Simulation summary

GaP(001)-(2×2):H, reaction Zn(C2H5)2(g) + H* → ZnC2H5* + C2H6(g) (exchange with a surface group; the molecule's C atom bonds to the surface group's H atom, and the rest of the molecule stays on the surface) at a surface P atom, every dimer carrying one H, 1.18 nm² lateral cell by r2SCAN+rVV10 → zero-point energy correction to the activation barrier from the adsorbed state -0.08 eV, zero-point correction to ETS − E(separated reactants) -0.08 eV, ZPE contribution to the adsorption energy of the intact reactant 0.00 eV, change in zero-point energy from isolated reactants to isolated products 0.07 eV
Ge(100)-(2×1), with one F on each dimer atom, etch step (*Ge)GeF3 + H2O(g) → *GeH + GeF3(OH)(g) (H2O breaking the last Ge-Ge back bond; once the site has reacted with 2 F2), 1.28 nm² cell by r2SCAN+rVV10 (remark: other bonds change too; the saddle covers only a later part of the step) → ZPE correction to the activation energy from the adsorbed state -0.16 eV, zero-point energy difference, transition state minus isolated reactants -0.07 eV